| compound | space group | system | theory | result |
|---|---|---|---|---|
| HfZrFe2Cu | Cc, No. 9 | - | r²SCAN | formation energy per atom 0.12 eV atom⁻¹ |
| AlBNP | R3m, No. 160 | neutral O interstitial, 64 atoms per supercell | r2SCAN+D3(BJ) | largest host-atom relaxation distance 0.451 angstrom |